Computed values

Formula & Symmetry & Theory & Result \\
\hline
intermetallic ScRhGa₂ & Cmcm, no. 63 & DFT-r2SCAN & number of 4p electrons per gallium atom in filled states 2.3; occupied Ga 4p band center relative to the Fermi level -3.18 eV \\
henmilite (Ca₂Cu[B(OH)₄]₂(OH)₄) & - & r2SCAN+U & number of 3d electrons per copper atom in filled states 9.2; normalized first moment of the occupied Cu 3d projected density of states about the VBM -3.28 eV; number of 1s electrons per hydrogen atom in filled states 0.3; normalized first moment of the occupied H 1s projected density of states about the VBM -6.84 eV; number of 2p electrons per boron atom in filled states 1.1; normalized first moment of the occupied B 2p projected density of states about the VBM -6.57 eV \\
Eu₂H₂ICl & P4mm, no. 99 & DFT-r2SCAN & number of 5d electrons per europium atom in filled states 1.2; normalized first moment of the occupied Eu 5d projected density of states about the VBM -4.58 eV; number of 4f electrons per europium atom in filled states 7.0; normalized first moment of the occupied Eu 4f projected density of states about the VBM -0.12 eV; number of 1s electrons per hydrogen atom in filled states 1.2; normalized first moment of the occupied H 1s projected density of states about the VBM -4.07 eV \\
La2Mg3Co2 & C2/m & DFT-r2SCAN & number of 5d electrons per lanthanum atom in filled states 2.7; occupied La 5d band center relative to the Fermi level -1.80 eV; number of 4f electrons per lanthanum atom in filled states 0.2; occupied La 4f band center relative to the Fermi level -1.24 eV; number of 3d electrons per cobalt atom in filled states 7.9; occupied Co 3d band center relative to the Fermi level -2.04 eV \\
BaSnOTe & Pnma, no. 62 & r2SCAN+rVV10 & number of 2p electrons per oxygen atom in filled states 5.1; normalized first moment of the occupied O 2p projected density of states about the VBM -3.21 eV; number of 5s electrons per tellurium atom in filled states 1.8; normalized first moment of the occupied Te 5s projected density of states about the VBM -10.79 eV; number of 5p electrons per tellurium atom in filled states 4.7; normalized first moment of the occupied Te 5p projected density of states about the VBM -2.15 eV \\
Ta₃SeBr₄Cl₃ & P3m1, no. 156 & r2SCAN+rVV10 & number of 5d electrons per tantalum atom in filled states 3.7; normalized first moment of the occupied Ta 5d projected density of states about the VBM -2.72 eV; number of 4p electrons per selenium atom in filled states 4.3; normalized first moment of the occupied Se 4p projected density of states about the VBM -3.01 eV; number of 4p electrons per bromine atom in filled states 5.3; normalized first moment of the occupied Br 4p projected density of states about the VBM -3.64 eV \\
intermetallic Ir₂NbGa & I4/mmm, no. 139 & DFT-r2SCAN & number of 4p electrons per gallium atom in filled states 2.4; occupied Ga 4p band center relative to the Fermi level -4.63 eV \\
Ag₃TeSe₂ & C2/m, no. 12 & r2SCAN+rVV10 & number of 4d electrons per silver atom in filled states 9.8; occupied Ag 4d band center relative to the Fermi level -4.19 eV; number of 5s electrons per tellurium atom in filled states 1.9; occupied Te 5s band center relative to the Fermi level -11.50 eV; number of 5p electrons per tellurium atom in filled states 4.3; occupied Te 5p band center relative to the Fermi level -3.20 eV \\
ScMoCr4 & F-43m & DFT-r2SCAN & number of 3d electrons per scandium atom in filled states 1.8; occupied Sc 3d band center relative to the Fermi level -1.97 eV; number of 4d electrons per molybdenum atom in filled states 5.2; occupied Mo 4d band center relative to the Fermi level -2.25 eV; number of 3d electrons per chromium atom in filled states 5.2; occupied Cr 3d band center relative to the Fermi level -1.99 eV \\
SrIrSi₃ (strontium iridium silicide) & I4mm, no. 107 & DFT-r2SCAN & number of 5d electrons per iridium atom in filled states 8.2; occupied Ir 5d band center relative to the Fermi level -3.39 eV; number of 3p electrons per silicon atom in filled states 2.9; occupied Si 3p band center relative to the Fermi level -3.60 eV \\
Rb₃AlS₃ (rubidium aluminum sulfide) & C2/m, no. 12 & r2SCAN+rVV10 & number of 4p electrons per rubidium atom in filled states 6.0; normalized first moment of the occupied Rb 4p projected density of states about the VBM -10.24 eV; number of 3p electrons per aluminum atom in filled states 1.7; number of 3p electrons per sulfur atom in filled states 5.1; normalized first moment of the occupied S 3p projected density of states about the VBM -1.12 eV \\
C₁₅H₁₂ClN₃O & P1̄, no. 2 & r2SCAN+rVV10 & number of 2p electrons per nitrogen atom in filled states 3.1; normalized first moment of the occupied N 2p projected density of states about the VBM -4.07 eV; number of 3p electrons per chlorine atom in filled states 5.1; normalized first moment of the occupied Cl 3p projected density of states about the VBM -3.14 eV \\
Sc2Pt2Ga3Al & Cm & DFT-r2SCAN & number of 4p electrons per gallium atom in filled states 2.4; occupied Ga 4p band center relative to the Fermi level -3.42 eV; number of 3p electrons per aluminum atom in filled states 2.3; occupied Al 3p band center relative to the Fermi level -3.54 eV \\
NiMn₃Sn₂(PO₄)₆ & P1, no. 1 & r2SCAN+U & number of 3d electrons per nickel atom in filled states 8.2; normalized first moment of the occupied Ni 3d projected density of states about the VBM -3.26 eV; number of 3d electrons per manganese atom in filled states 5.0; normalized first moment of the occupied Mn 3d projected density of states about the VBM -3.55 eV; number of 5s electrons per tin atom in filled states 0.7; normalized first moment of the occupied Sn 5s projected density of states about the VBM -9.50 eV \\
Pb₂MgIrO₆ (lead magnesium iridium oxide) & P2₁/c, no. 14 & DFT-r2SCAN & number of 2p electrons per oxygen atom in filled states 5.0; occupied O 2p band center relative to the Fermi level -3.60 eV \\
YbBO₃ & R3̄c, no. 167 & DFT-r2SCAN & number of 5d electrons per ytterbium atom in filled states 1.1; normalized first moment of the occupied Yb 5d projected density of states about the VBM -3.61 eV; number of 4f electrons per ytterbium atom in filled states 13; normalized first moment of the occupied Yb 4f projected density of states about the VBM -1.44 eV; number of 2p electrons per boron atom in filled states 1.0; normalized first moment of the occupied B 2p projected density of states about the VBM -4.74 eV \\